Neutral antisite Pd on the Pt sublattice (PdPt) (site 1 of 4) in orthorhombic Pt3PdSi2 (platinum palladium silicide) in Amm2 (36-atom host supercell) was studied in r2SCAN, where its electronic density of states near the Fermi level (within about 0.4 eV) equals 0.179 states/eV per atom.
Within PBEsol, a two-dimensional crystal of TaNbW2S8 (tantalum niobium tungsten sulfide) (remark: doubtful: it includes the strain energy of another functional's geometry) is found to have a mixing energy relative to isostructural NbWS4 and TaWS4 sheets of -0.345 meV atom⁻¹.
Within PBE, neutral antisite Li on the Si sublattice (LiSi) in tetragonal LiAlSi (lithium aluminum silicide) in P4/nmm (24-atom host supercell) is found to have an electronic density of states near the Fermi level (within about 0.4 eV) of 0.233 states/eV per atom.
Within LDA, a two-dimensional crystal of orthorhombic SnGeSSe in Pmc2_1 (1L nanosheet) (remark: doubtful) is found to have an E_vac − E_CBM of 4.18 eV.
The (1 1 0) facet of cubic ZrPtGe (zirconium platinum germanide) in F-43m (10.8 Å thin film) was studied in PBEsol, where its mean NN distance equals 2.588 Å, its vertical distance between the film's topmost and bottommost nuclei equals 8.717 Å and its shortest nearest-neighbor distance equals 2.515 Å.
Within HSE06+D3(BJ), tetragonal CsNaPdI2Br4 in I-4m2 (remark: doubtful: the k-points may have missed a band edge, or a crossing of bands) is found to have a calculated energy gap of 1.35 eV.
A neutral H interstitial in hcp Hf in P63/mmc (36-atom cell, from the pure elements) was studied in PBE, where its defect formation energy equals -0.33 eV.
A neutral vacant Si site (VSi) (site 3 of 4) in monoclinic SnSi4C5 in Cm (30-atom host supercell) was studied in LDA (remark: doubtful: the moment doesn't fit the electron count, so bands are partly filled on this k-mesh), where its calculated largest energy gap near the Fermi level equals 0.803 eV and its calculated HOMO-LUMO energy gap ΔEHL equals 0.000 eV.
Within LDA, Ge-site C (CGe) in a sheet of germanium monoselenide (+0.75% in-plane biaxial strain, 1 in 16 substituted) is found to have an E_vac − E_CBM of 4.41 eV.
Within LDA, monoclinic Cs3KAg2SbBi in Pm (remark: doubtful: it includes the strain energy of another functional's geometry) is found to have a mixing energy relative to K4Ag2SbBi and Cs4Ag2SbBi in the Amm2 structure of 7.418 meV atom⁻¹.
Within r2SCAN, TiTa2NbO8 in Imm2 (remark: doubtful) is found to have a maximum spin magnetic moment on a single atom of 0.540 μ_B.
The (11-20) facet of trigonal CdHgZnSe3 (cadmium mercury zinc selenide) in P3m1 (8.4 Å thin film) was studied in HSE06, where its ionization potential (IP) equals 6.15 eV.